1. missing O atom with 2 H atoms added, near the boundary of amorphous HfO2 on amorphous SiO2, 5.5 Å into the amorphous HfO2 from interface 1: HISS (remark: one site in one model; not checked against measurements) −ΔE for the capture of 2 free H atoms, with q = +1 before and after capture 4.46 eV, −ΔE for the capture of 2 free H atoms, with q = 0 before and after capture 6.48 eV, Eb relative to 2 free H atoms (positive if bound), EF at the CBM of a-HfO2 6.48 eV
2. Ru (P63/mmc), Mo_Ru + N_i defect complex, 96-site supercell, 3.63 Å apart, sharing 2 host neighbours, N beside 6 Ru: PBEsol on rescaled r2SCAN geometries (remark: not checked against measurements; may not be converged with the k-mesh) binding energy of the complex (positive if association is favoured) 0.034 eV
3. Co→Al substitution (Co in place of Al) at the Σ3 (112)[1-10] symmetric tilt GB in CsCl-structure RhAl, one solute atom per 0.87 nm²: PBEsol (remark: not checked against measurements) solute-induced change in the work of separation per solute atom in the Rice-Wang model, lowest-energy site on either fracture surface (negative = embrittling) 0.40 eV
4. a shorted capacitor of tetragonal (P4mm) BaTiO3 (001) on SrO-ended SrRuO3(001) and under Pd(001), 17 cation planes thick, ending in TiO2, cubic perovskite SrRuO3 and fcc Pd strained to fit the film, abrupt single-domain model, polarized away from the top interface, at the interface that the polarization points away from: r2SCAN+rVV10 (remark: not checked against measurements) areal density of O(film)–Pd(electrode) contacts 12.7 per nm², min. contact length (film O to electrode Pd) 2.12 Å, interatomic distance averaged over O(film)···Pd(electrode) contacts 2.12 Å, areal density of Ti(film)–Pd(electrode) contacts 25.4 per nm², min. contact length (film Ti to electrode Pd) 2.97 Å, interatomic distance averaged over Ti(film)···Pd(electrode) contacts 2.97 Å
5. amorphous SiO2 with 4.1 F per nm², P atom (bonded to 3 O and C) of intact adsorbed BuPO3H2, coverage 0.69 per nm²: r2SCAN on r2SCAN+rVV10 geometries (remark: one small patch, and a learned potential made the glass; the surface is metastable, as it has a lower form) ground-state q_Bader(P) 3.46 e, Q_Bader of P (final state, incl. core-hole charge) 2.79 e, increase in the adsorbate's Bader electron population with the core hole (an overestimate of the charge transfer) 0.12
6. abstraction W(CH3)6(g) + NH2(g) → W(CH2)(CH3)5(g) + NH3(g): ωB97M-V//ωB97X-D3(BJ) (remark: this method missed its lab check on activation energies) activation enthalpy ΔH‡ at 298 K for the doublet pathway from isolated reactants 17.4 kJ/mol
7. monoclinic HfO2, H interstitial adjacent to an O interstitial, net spin 1 μB at charge +2 and 0 μB at charge +1, in a metastable form at charge +1: DD-r2SCAN (remark: the pair isn't bound at some charges; one charge is only metastable; such values missed their lab check) relaxation energy in charge state +1, from the equilibrium geometry of charge state +2 1.73 eV
8. breakup of surface-bound SiCl2I into an adsorbed SiCl2 fragment and one iodine adatom on the scandium/silicon-terminated (010) face of ScSi (c the shortest axis, b the longest): rev-vdW-DF2 (remark: further bonds break past the saddle) length of the breaking Si-I bond in the transition state 3.38 Å, magnitude of the TS imaginary frequency with the slab atoms held fixed 36 cm-1, net Bader charge of the adsorbate at the transition state -1.22 e, E_ZPE(TS) − E_ZPE(IS) 0.00 eV
9. O substituting for N at the Σ13 (510)[001] symmetric tilt grain boundary in rock-salt TiN, one solute atom per 0.91 nm²: RPBE (remark: not checked against measurements) Rice-Wang ΔW_sep per solute, no solute migration to a better surface site after cleavage (< 0 embrittling) 0.11 eV
10. NH2 on Mo(321) in the presence of preadsorbed Cp (2.4 × 10¹⁴ cm⁻²), 1.67 nm² cell: RPBE//rev-vdW-DF2 (remark: the same calculation in rev-vdW-DF2 missed its lab check on clean surfaces; the layer rearranges into a lower form than its reference; the clean surface's cell may differ in width) weakening of adsorption relative to the clean surface (positive if weaker) 0.43 eV
11. oxygen vacancy in amorphous In–Al–O (In:Al = 2:1), Fermi level at the conduction band minimum, against ½O2: HSE06 (remark: a learned potential made the glass; not checked against measurements; some of its traps are shallow in r2SCAN, and may ionise in a larger cell) standard deviation of the defect formation energy across sites (q = 0) 0.54 eV
12. rutile TiO2 with 1 Ti replaced by Zn and 1 by W in a supercell of 16 formula units, lowest arrangement found, stress-free, space group Fmm2: r2SCAN+rVV10 (remark: not checked against measurements) effective coordination number (ECoN) of W 5.9, largest deviation of W from its ideal lattice site 0.03 Å, mean Zn–X distance (X = bonded atom) 2.054 Å, d_min of Zn bonds 2.019 Å, effective coordination number (ECoN) of Zn 5.9, largest deviation of Zn from its ideal lattice site 0.02 Å
13. reaction Ti(CH3)2(Cp)* → Ti(CH3)2* + (Cp)* on Si/Ti-terminated Ti5Si3(0001): optB88-vdW//rev-vdW-DF2 (remark: this method puts whole depositions too far uphill; the program warned about an electronic state) ΔE of reaction with adsorbates at infinite separation -0.04 eV
14. 4H-SiC (P63mc), Al on Si's site, 4H polytype, charge 0, spin 1/2, on the hexagonal site of Si, about C1 symmetry, nucleus: C with 4 Si at 1.89 to 1.90 Å, 6.25 Å from the atom with the most spin: PBEsol on HSE06 geometries (remark: the cell is far too small for this state; sensitive to the k-mesh) atomic spin population (Voronoi partitioning) 0.034 electrons
15. sinoite (Si2N2O), Al at the Si position adjacent to B at the Si position, in its lowest form at each charge: DD-r2SCAN (remark: its two charges lie on unlike sites or axes; not checked against measurements) ε(1+/0) − Ev 0.93 eV, dε(+1/0)/dP, referenced to the VBM 17 meV/GPa, shift per unit pressure of the (+1/0) trap depth measured from the conduction band edge, EC − ET 46 meV/GPa
16. MoP (P-6m2), cleavage along the (11-20) plane, WC-type structure, cut between atomic planes 1.62 Å apart, with Mo and P outermost on both sides: r2SCAN (remark: r2SCAN probably overstates the clean faces' magnetism) tensile stress across the cleavage plane when rigidly opened by 1.4 Å 18.3 GPa, tensile stress across the cleavage plane when rigidly opened by 1.9 Å 8.91 GPa, tensile stress across the cleavage plane when rigidly opened by 2.6 Å 3.56 GPa, tensile stress across the cleavage plane when rigidly opened by 3.6 Å 0.92 GPa
17. boron atom adsorbed on the (100) surface of iridium, 1.7 B atoms/nm², most stable site: BEEF-vdW on rescaled rev-vdW-DF2 geometries (remark: the same calculation in rev-vdW-DF2 missed its lab check on pure metals; the real surface reconstructs, unlike this one) ΔE_B = E(B*) + (3/2) E(H2, gas) − E(*) − E(BH3, gas) -2.22 eV
18. amorphous 2:1:1 indium-gallium-zinc oxide, In atom (bonded to 5 O; to 6 O without the defect; 2.85 Å from the defect) at interstitial H (charge -1; as a hydroxyl; nearest metals In at 2.4 Å, Ga at 2.5 Å, In at 2.8 Å, In at 2.8 Å and In at 3.2 Å): r2SCAN (remark: such values missed their lab check, which had only other elements; a learned potential made the glass; it may ionize in a larger cell; metals trap two of the electrons, and in HSE06 such forms are almost never as stable as charge +1; includes a lasting rearrangement of the glass) C_Q (e²qQ/h) of ¹¹⁵In -266 MHz, asymmetry ηQ of the quadrupole coupling tensor 0.87
19. ordered In0.5Al0.5P (P-4m2), K interstitial: HSE06 (remark: this charge state isn't settled) shortest K–P separation, defect charge -1 2.84 Å
20. hexagonal La2O3 (P-3m1), Ge on La's site next to a vacancy of La, charge -1, spin 1/2, about C1 symmetry, nucleus: La with 7 O at 2.35 to 2.69 Å, 2.69 Å from the atom with the most spin: PBEsol on HSE06 geometries (remark: this charge is never the stable one; the isotropic part lacks core polarization) isotropic HFCC for lanthanum-139 -10.1 MHz, anisotropic ¹³⁹La hyperfine coupling constant b (A∥ = a + 2b) -1.09 MHz
21. amorphous SiOₓ with x = 1.75 (modelled as Si40O70), reaction Si-Si + HBr → Si-Br + H-Si of one molecule with one Si-Si bond, at one 2.37 Å bond picked for a low transition state, with the attacked Si bonded to 3 O and 1 Si, and the leaving Si to 3 O and 1 Si at angles of 107°, 110° and 112° to the bond: transition-state theory on r2SCAN+rVV10 (remark: not checked against measurements; the glass is a bond-switching model; other bonds change too; may be several orders of magnitude too high; no tunnelling or back reaction) log10 of the reaction rate constant k in s⁻¹ at 25 °C, starting from the molecular precursor state beside the bond -5.3, decadic logarithm of the rate in s⁻¹, normalised per bond, with the dissolved molecules in equilibrium with 1 bar of gas at 25 °C -10.4
22. Si2H6* splitting into 2 SiH3* on Si-terminated NbSi2(10-12) precovered with 5.2 I per nm², 1.53 nm² cell: RPBE//rev-vdW-DF2 (remark: not checked against measurements; the surface itself rearranges; an adsorbed state may be short-lived; the layer rearranges into a higher form than its reference, and a lower one may exist) ΔE of reaction with adsorbates at infinite separation -0.80 eV
23. SrZrO3 (perovskite, 8 f.u.) with 1 Bi-for-Sr and 1 Li-for-Sr substitutions, lowest arrangement found, stress-free, space group Pm, pseudocubic axes a ≤ b ≤ c, single domain at 0 K and fixed strain: r2SCAN+rVV10 with PBEsol's Born charges and ε∞ (remark: this method missed its lab check; another form of the cell is lower in this method; the cell is polar, so this may be a frozen ferroelectric's response) lowest principal static k-value 33.3, second-largest principal static dielectric constant 34.4, ε_static (largest eigenvalue) 49.4
24. single Co adatom on one layer of pseudomorphic Ru on Rh(111): PBEsol (remark: the added element's arrangement is assumed) nearest-neighbor Ru distance at the saddle point of the minimum-barrier hop 2.26 Å, saddle-point height over the outermost atom of the clean surface, lowest-energy hopping path 1.72 Å, Bader charge at the saddle point for the most favorable hop 0.16 e, absolute Hirshfeld spin moment of the adatom at the saddle point of the easiest hop 1.83 μB
25. Mo2C (Pbcn), vacancy-assisted Zr migration, on Mo's site, paired with a vacancy of Mo, axes a < c < b: PBEsol on r2SCAN geometries (remark: not checked against measurements) vacancy–solute binding energy, positive for attraction 0.05 eV
26. Cu2Al3 (P-3m1), substrate-free layer, 0.43 nm thick, parallel to the (10-10) plane, 4 atomic layers, both faces Al-terminated: RPBE on rescaled r2SCAN geometries (remark: this method missed its lab check on elements' work functions) work function Φ 4.22 eV
27. H2O2 cleavage of the Si–N bond in Si(OH)3–N(SiH3)2 (Si3N4 cluster model) in aqueous solution, without O–O bond scission, 3 further explicit waters, etchant at 1 mol/L, associative path: ωB97M-V/SMD//B3LYP-D4 (remark: this method missed its lab check; ωB97M-V's Si-N barriers are far below those from measured etch rates) ΔE‡_elec(gas) contribution to ΔG‡ (25 °C) -33.7 kJ/mol, contribution of implicit solvation to the free energy of activation at 25 °C 66.8 kJ/mol, ZPE part of the Gibbs barrier (25 °C) 7.0 kJ/mol, thermal enthalpy term ΔH‡_therm of the Gibbs energy of activation at 25 °C -6.7 kJ/mol, entropic barrier −TΔS‡ at 25 °C 68.7 kJ/mol
28. amorphous indium-gallium oxide (1:5 In:Ga), Ga atom (bonded to 4 O at 1.82 to 1.95 Å), defect-free, quenched sample 4: r2SCAN (remark: such values missed their lab check; a learned potential made the glass) gallium-71 quadrupolar coupling C_Q 26.8 MHz, asymmetry ηQ of the quadrupole coupling tensor 0.62
29. Σ7 (0001) twist grain boundary in hcp Hf: RPBE (remark: not checked against measurements) work of separation 2.85 J/m^2
30. bare MgO(100) surface, ordered monolayer of the sulfonic acid C6H6O3S (R-SO3H → RSO3* + H*, R = phenyl, H* on a surface anion), 4.55 molecules per nm², 2 per cell: rev-vdW-DF2 (remark: not checked against measurements) reaction energy per molecule relative to the uncoated surface and gas-phase molecules (negative = favorable) -2.10 eV, areal reaction energy ΔE/A (uncoated surface and gas as reference, ΔE < 0 favorable) -9.5 eV/nm²
31. amorphous In-Ga oxide (In:Ga = 3:1), Ga atom (bonded to 4 O; 3.92 Å from the defect) at an O vacancy (charge 0; the missing O was bonded to 3 In; nearest metals In at 1.6 Å, In at 2.2 Å, In at 2.6 Å, In at 2.8 Å and Ga at 3.0 Å): r2SCAN (remark: not checked against measurements; a learned potential made the glass; with the core hole its sign may differ) initial-state gallium 1s core-electron binding energy minus its mean value in the film without defects 0.02 eV, defect-induced initial-state shift in the Ga 1s binding energy of the same atom 0.06 eV
32. (-201) surface of β (C2/m) Ga2O3, with water at a chemical potential of -1.5 eV from a free molecule's energy at 0 K, lowest termination found: r2SCAN+rVV10 (remark: this method missed its lab check) surface free energy 1.20 J/m^2